Simulation summary

1. Au$_{5}$Pd$_{3}$Sn$_{8}$ intermetallic in P$\bar{3}$m1, No. 164, +0.75% biaxial strain in the (0001) plane: DFT (r2SCAN) strain along the (0001) plane normal -0.723 %
2. AsSbSiZn in R3m, No. 160, +1% biaxial strain in the (0001) plane: DFT (PBE) strain along the (0001) plane normal -0.577 %
3. GaBNP in P-6m2, +1.2% biaxial strain in the (0001) plane: PBE+D3(BJ) strain along the (0001) plane normal -0.029 %
4. scandium bismuth iron oxide ScBi$_{2}$FeO$_{6}$ in R3, No. 146, +2.4% biaxial strain in the (0001) plane: DFT (PBEsol) strain along the (0001) plane normal -1.863 %
5. MoWS4 in P-6m2, +1.6% biaxial strain in the (0001) plane: rev-vdW-DF2 strain along the (0001) plane normal -0.651 %
6. lithium copper sulfide LiCuS in P6$_{3}$/mmc, No. 194, +2% biaxial strain in the (0001) plane: DFT (PBE) strain along the (0001) plane normal -1.867 %
7. MoS$_{3}$SeW in P3m1, No. 156, +1.5% biaxial strain in the (0001) plane: PBE+D3(BJ) strain along the (0001) plane normal -0.509 %
8. scandium indium oxide ScInO$_{3}$ in R32, No. 155, -1.5% biaxial strain in the (0001) plane: DFT (PBE) strain along the (0001) plane normal 1.465 %
9. tantalum niobium tungsten carbide TaNb$_{2}$WC$_{2}$ in P3m1, No. 156, -1% biaxial strain in the (0001) plane: DFT (PBE) strain along the (0001) plane normal 0.633 %
10. GST-124 (GeSb$_{2}$Te$_{4}$) in R$\bar{3}$m, No. 166, -1.2% biaxial strain in the (0001) plane: DFT (PBEsol) strain along the (0001) plane normal 1.406 %
11. copper indium gallium oxide Cu$_{2}$InGaO$_{4}$ in P$\bar{3}$m1, No. 164, -1.2% biaxial strain in the (0001) plane: DFT (PBE) strain along the (0001) plane normal 0.588 %
12. In₄Te₂SeS in P3m1, (0001) biaxial strain, ε = -1%: PBE+D3(BJ) strain along the (0001) plane normal 0.842 %
13. w-boron nitride, +1.5% biaxial strain in the (0001) plane: DFT (PBEsol) strain along the (0001) plane normal -0.164 %
14. hcp elemental ruthenium in P6$_{3}$/mmc, No. 194, -0.5% biaxial strain in the (0001) plane: DFT (PBEsol) strain along the (0001) plane normal 0.278 %
15. C$_{2}$SiW in P6$_{3}$mc, No. 186, -3% biaxial strain in the (0001) plane: DFT (PBE) strain along the (0001) plane normal 1.504 %
16. CuPt-ordered InGaSb2 in R3m, -1.5% biaxial strain in the (0001) plane: DFT (PBE) strain along the (0001) plane normal 0.767 %